Q: What does BEEF-vdW give for Sr substituting for Y in YCu2Ga2 (space group I4/mmm) (1 in 5) (remark: doubtful: the average over energy may be far from the value at the Fermi level itself, and can even change the other way)?
A: The average DOS within approximately ±0.4 eV of the Fermi level is 0.505 states/eV per atom.

Q: What does MS0 give for a neutral gold monovacancy (V_Au) in AuNi₂Sc (space group P4/mmm) (periodic cell with 32 atoms) (remark: doubtful)?
A: The average DOS within approximately ±0.4 eV of the Fermi level is 0.206 states/eV per atom.

Task: estimate the PBEsol result for Au₅Ca₆Pd (space group C2/m).
Answer: average DOS within approximately ±0.4 eV of the Fermi level 0.556 states/eV per atom

Task: estimate the HSE06 result for Co substituting for Zn (site 2 of 3) in Y2AgZn4Al3 (space group C222) (1 in 12).
Answer: average DOS within approximately ±0.4 eV of the Fermi level 0.384 states/eV per atom

Q: What does r2SCAN give for Co₃PtSi₂ (space group Pmc2₁)?
A: The average DOS within approximately ±0.4 eV of the Fermi level is 0.510 states/eV per atom, the electron spin polarization in an energy window around EF is -32.78 % and the largest local magnetic moment (spin contribution) is 1.178 Bohr magnetons.

Task: estimate the r2SCAN result for silicon incorporated on the germanium sublattice (Si_Ge) in Al₃Au₄GeSr₂ (space group P-4m2) (substituted fraction x = 1/4).
Answer: average DOS within approximately ±0.4 eV of the Fermi level 0.387 states/eV per atom

Q: What does HSE06+D3(BJ) give for MoNb₄S₁₀ (space group R3m)?
A: The average DOS within approximately ±0.4 eV of the Fermi level is 0.493 states/eV per atom.

Q: What does HSE06 give for gold incorporated on the copper sublattice (Au_Cu) (next to 8 Cu) in D03 AlCu₃ (substituted fraction x = 1/24)?
A: The average DOS within approximately ±0.4 eV of the Fermi level is 0.228 states/eV per atom.

Task: estimate the HSE06 result for silicon incorporated on the aluminum sublattice (Si_Al) in AlC₂Ta₂Ti (space group P6₃/mmc) (substituted fraction x = 1/8).
Answer: average DOS within approximately ±0.4 eV of the Fermi level 0.235 states/eV per atom

Q: What does r2SCAN give for a neutral nickel-on-magnesium antisite (Ni_Mg) in In₃Mg₂Ni₃ (space group P6₃/mcm) (periodic cell with 32 atoms)?
A: The average DOS within approximately ±0.4 eV of the Fermi level is 0.495 states/eV per atom.

Task: estimate the r2SCAN result for Li substituting for Ag in Ca2AgAl7 (space group P-4m2) (1 in 4).
Answer: average DOS within approximately ±0.4 eV of the Fermi level 0.241 states/eV per atom

Q: What does r2SCAN+D3(BJ)-ATM give for Ag₈In₃Sr₃ (space group C2/m)?
A: The average DOS within approximately ±0.4 eV of the Fermi level is 0.429 states/eV per atom.

Q: What does HSE06 give for a neutral Sn vacancy in SnTe (space group P-3m1) (36-atom cell)?
A: The average DOS within approximately ±0.4 eV of the Fermi level is 0.198 states/eV per atom.

Task: estimate the r2SCAN+SOC result for scandium incorporated on the calcium sublattice (Sc_Ca) (next to 4 Ca and 12 Pt) in Ca₃InPt₈ (space group Cm) (substituted fraction x = 1/9).
Answer: average DOS within approximately ±0.4 eV of the Fermi level 0.478 states/eV per atom

Q: What does r2SCAN give for iron incorporated on the ruthenium sublattice (Fe_Ru) (site 4 of 4) in Ir₃Ru₇ (space group P-6m2) (dopant: Fe, 14.3%)?
A: The average DOS within approximately ±0.4 eV of the Fermi level is 0.918 states/eV per atom, the electron spin polarization in an energy window around EF is -5.10 %, the total magnetic moment per cell is 2.677 Bohr magnetons and the largest local magnetic moment (spin contribution) is 3.013 Bohr magnetons.

Q: What does PBEsol give for a neutral La vacancy in CaLaNi4In2 (space group Pmm2) (32-atom cell)?
A: The average DOS within approximately ±0.4 eV of the Fermi level is 0.807 states/eV per atom.

Task: estimate the HISS result for AlIn₂Pt₂ (space group Cm).
Answer: average DOS within approximately ±0.4 eV of the Fermi level 0.179 states/eV per atom

Task: estimate the PBEsol result for tungsten incorporated on the bismuth sublattice (W_Bi) in As₂BiLa₄Se (space group P2/m) (substituted fraction x = 1/4).
Answer: average DOS within approximately ±0.4 eV of the Fermi level 0.341 states/eV per atom

Task: estimate the OFR2 result for sulfur incorporated on the selenium sublattice (S_Se) in SeSi₂TeZr₂ (space group P4mm) (dopant: S, 12.5%).
Answer: average DOS within approximately ±0.4 eV of the Fermi level 0.196 states/eV per atom

Task: estimate the HSE03 result for bromine incorporated on the selenium sublattice (Br_Se) (site 2 of 5) in Hf₅S₃Se₅Te₂ (space group P3m1) (substituted fraction x = 1/15).
Answer: average DOS within approximately ±0.4 eV of the Fermi level 0.194 states/eV per atom

Q: What does r2SCAN give for a neutral C interstitial in AuCu14Zn (space group Amm2) (48-atom cell)?
A: The average DOS within approximately ±0.4 eV of the Fermi level is 0.285 states/eV per atom.

Q: What does HSE06 give for cobalt incorporated on the platinum sublattice (Co_Pt) (next to 4 Pt and 8 Ti) in Pt₃Ti₅ (space group Cmmm) (substituted fraction x = 1/12)?
A: The average DOS within approximately ±0.4 eV of the Fermi level is 0.729 states/eV per atom.

Q: What does r2SCAN give for La5CoSn (space group P4/mmm)?
A: The average DOS within approximately ±0.4 eV of the Fermi level is 1.116 states/eV per atom.

Q: What does HSE12s give for a neutral aluminum monovacancy (V_Al) in Al₂GdSi₂ (space group P-3m1) (periodic cell with 30 atoms)?
A: The average DOS within approximately ±0.4 eV of the Fermi level is 0.204 states/eV per atom, the electron spin polarization in an energy window around EF is 15.71 %, the total magnetic moment per cell is 42.84 Bohr magnetons and the largest local magnetic moment (spin contribution) is 7.125 Bohr magnetons.

Q: What does rVV10 give for Ge substituting for Se (site 2 of 2) in NbSe2 (space group P63/mmc) (1 in 32)?
A: The average DOS within approximately ±0.4 eV of the Fermi level is 0.664 states/eV per atom.

Q: What does rVV10 give for PtSe₃TaTe (space group Cm)?
A: The average DOS within approximately ±0.4 eV of the Fermi level is 0.502 states/eV per atom, the Voigt–Reuss–Hill shear modulus is 18.64 GPa, the Young's modulus E in the Hill approximation is 48.28 GPa and the Poisson's ratio νH in the Hill approximation is 0.295.

Q: What does HSE12 give for a neutral ruthenium-on-rhodium antisite (Ru_Rh) (next to 12 Rh) in Rh₇Ru (space group Fm-3m) (periodic cell with 32 atoms)?
A: The average DOS within approximately ±0.4 eV of the Fermi level is 0.801 states/eV per atom.

Task: estimate the PBEsol result for tungsten incorporated on the manganese sublattice (W_Mn) in Heusler Co₂MnSi (space group Fm-3m) (substituted fraction x = 1/8).
Answer: average DOS within approximately ±0.4 eV of the Fermi level 0.533 states/eV per atom, electron spin polarization in an energy window around EF 9.96 %, total magnetic moment per cell 38.97 Bohr magnetons and largest local magnetic moment (spin contribution) 3.030 Bohr magnetons

Q: What does HSE06 give for Rh substituting for Mo in A15 Mo3Ge (space group Pm-3n) (1 in 24)?
A: The average DOS within approximately ±0.4 eV of the Fermi level is 0.435 states/eV per atom.

Q: What does HSE06 give for Ta substituting for Mo (next to 3 Mo, 1 Ti and 12 V) in TiV8Mo3 (space group P3m1) (1 in 9)?
A: The average DOS within approximately ±0.4 eV of the Fermi level is 0.469 states/eV per atom.

Q: What does r2SCAN give for Cu substituting for Ni in Hf2Ni (space group I4/mcm) (12.5% Cu) (remark: doubtful: the average over energy may be far from the value at the Fermi level itself, and can even change the other way)?
A: The average DOS within approximately ±0.4 eV of the Fermi level is 1.018 states/eV per atom.

Q: What does HSE06 give for bismuth incorporated on the antimony sublattice (Bi_Sb) in La₅Ni₂Sb (space group Fmmm) (substituted fraction x = 1/4)?
A: The average DOS within approximately ±0.4 eV of the Fermi level is 0.890 states/eV per atom.